Task: estimate the HSE06 + one-dimensional multiphonon theory result for interstitial N in zinc-blende GaAs in F-43m (net spin 1 μB at charge 0 and 0 μB at charge -1) (remark: such values missed their lab check badly, and real capture can be far faster).
Answer: direct multiphonon capture cross-section at 300 K (electron capture at charge 0) 2.6e-15 cm², direct multiphonon capture cross-section at 150 K (electron capture at charge 0) 5e-15 cm², direct multiphonon capture cross-section at 450 K (electron capture at charge 0) 1.8e-15 cm², direct multiphonon capture coefficient at 300 K (electron capture at charge 0) 1.2e-07 cm³/s and activation energy of the capture cross-section near 300 K (electron capture at charge 0) -0.02 eV

Task: estimate the r2SCAN + one-dimensional multiphonon theory with HSE06 coupling result for a tantalum interstitial in wurtzite GaN in P6$_{3}$mc (net spin 1 μB at charge +4 and 0 μB at charge +3, in a metastable form at charge +4) (remark: the same atoms are lower as another defect; an unsure charge correction; from an extrapolated curve; other routes probably dominate; such values missed their lab check badly, and real capture can be far faster).
Answer: direct multiphonon capture cross-section at 300 K (electron capture at charge +4) 4.9e-20 cm²

Q: What does HSE06 + one-dimensional multiphonon theory give for a substitutional zinc impurity at the silicon site in zinc-blende SiGe in F$\bar{4}$3m (an ordered alloy, net spin 1 μB at charge -1 and 0 μB at charge -2) (remark: from an extrapolated curve; other routes probably dominate; such values missed their lab check badly, and real capture can be far faster)?
A: The direct multiphonon capture cross-section at 300 K (hole capture at charge -2) is 5.9e-19 cm², the direct multiphonon capture cross-section at 150 K (hole capture at charge -2) is 3e-20 cm², the direct multiphonon capture cross-section at 450 K (hole capture at charge -2) is 5.3e-18 cm², the direct multiphonon capture coefficient at 300 K (hole capture at charge -2) is 1e-11 cm³/s and the activation energy of the capture cross-section near 300 K (hole capture at charge -2) is 0.13 eV.

Task: estimate the r2SCAN + one-dimensional multiphonon theory with HSE06 coupling result for Pb on Ga's site in beta-Ga2O3 in C2/m (on the Ga site with 6 O neighbours at a mean 2.00 Å, net spin 1 μB at charge 0 and 0 μB at charge -1) (remark: one charge is never the lowest (negative U); the host also self-traps holes; other routes probably dominate; such values missed their lab check badly, and real capture can be far faster).
Answer: direct multiphonon capture cross-section at 300 K (hole capture at charge -1) 6.6e-22 cm²